an antiparallel bilayer of GaSe-type AlSe on HfSe2 midway between AbC AccA and AbC BaaB stacking, sites lettered from the bottom, anions in capitals, strained to a common lattice / HSE06-D3(BJ) on r2SCAN+rVV10 geometries (remark: not checked against measurements) / electrostatic potential jump from the vacuum below to the vacuum above 33.4 mV
AbbA–CaaC–AccA–CaaC-stacked 4L GaS, sites lettered from the bottom, anions in capitals / HSE06-D3(BJ) on r2SCAN+rVV10 geometries (remark: not checked against measurements) / electrostatic potential jump from the vacuum below to the vacuum above 6.5 mV / 2D polarization Pz (+z upward, normal to the layers) 0.058 pC/m